Fe5 Ir1 [P4/mmm] | r²SCAN | formation energy from the elements -0.1 eV atom⁻¹
As2 Ca1 Co1 Fe1 [I-4m2] | r²SCAN | formation energy from the elements -0.6 eV atom⁻¹
Sr3Zn2Si2 [C2/m] | r²SCAN | formation energy from the elements -0.4 eV atom⁻¹
CoAl2F9 [C2/m] | r²SCAN+U | formation energy from the elements -3.3 eV atom⁻¹